Calculated properties

[GFN1-xTB (tight binding)] ordered AlP0.5As0.5 (space group R3m, rhombohedral), -1.6% (10-10) biaxial strain: energy difference ΔE with respect to the unstrained lattice = 4.433 meV per atom, half-trace of the in-plane stress tensor (compression negative) = -2.094 GPa
[HSE06] Rh2NiAgAl4 (space group Amm2, orthorhombic), at a pressure of 10 GPa: density of states within about 0.2 eV of the Fermi energy = 0.269 states/eV per atom
[HSE06+D3] Zr2TiS4Se2 (space group P3m1, trigonal): theoretical E_gap = 0.78 eV
[HSE06] ZrAu2Al (space group Fm-3m, cubic): theoretical E_gap = 0.00 eV